ScCuGe in #189, structure optimized with r2SCAN | HSE06 | average Fermi velocity: 4.68 ×10⁵ m/s
filled skutterudite LaPt₄Ge₁₂, structure optimized with r2SCAN | LAK | average Fermi velocity: 4.51 ×10⁵ m/s
La₃TiBi₅ in #193, structure optimized with r2SCAN | r2SCAN (remark: without dispersion, so weakly bound layers or chains may lie too far apart) | average Fermi velocity: 6.71 ×10⁵ m/s
Ti₅CuSb₃ in #193, structure optimized with r2SCAN | r2SCAN with spin–orbit coupling | average Fermi velocity: 3.06 ×10⁵ m/s
NiTe in #166, structure optimized with r2SCAN | r2SCAN with spin–orbit coupling (remark: without dispersion, so weakly bound layers or chains may lie too far apart) | average Fermi velocity: 5.07 ×10⁵ m/s
Pt₃O₄ in #223, structure optimized with r2SCAN | r2SCAN with spin–orbit coupling | average Fermi velocity: 3.29 ×10⁵ m/s
Hf₂Ge in #140, structure optimized with r2SCAN | PBEsol | average Fermi velocity: 5.25 ×10⁵ m/s
Li in #229, structure optimized with r2SCAN | PBEsol | average Fermi velocity: 8.67 ×10⁵ m/s
Hf₅CuSb₃ in #193, structure optimized with r2SCAN | PBEsol | average Fermi velocity: 4.13 ×10⁵ m/s
La₂Rh₂In in #127, structure optimized with r2SCAN | r2SCAN with spin–orbit coupling | average Fermi velocity: 3.67 ×10⁵ m/s
NbNiGe in #62, crystal structure from r2SCAN, cell edges b, a, c in order of increasing length | HSE06 | average Fermi velocity: 3.84 ×10⁵ m/s
CuBi in #51, crystal structure from r2SCAN, cell edges b, a, c in order of increasing length | r2SCAN (remark: without dispersion, so weakly bound layers or chains may lie too far apart) | average Fermi velocity: 9.21 ×10⁵ m/s
cubic Laves phase CaPd₂, structure optimized with r2SCAN | LAK | average Fermi velocity: 5.27 ×10⁵ m/s
ZrNiAl-type HfRuP, structure optimized with r2SCAN | PBEsol | average Fermi velocity: 2.85 ×10⁵ m/s
Al₃Ni in #62, r²SCAN geometry, c < a < b setting | LAK | average Fermi velocity: 7.50 ×10⁵ m/s
Ni₂GeP in #57, r2SCAN-relaxed structure, c < b < a | r2SCAN with spin–orbit coupling | average Fermi velocity: 6.19 ×10⁵ m/s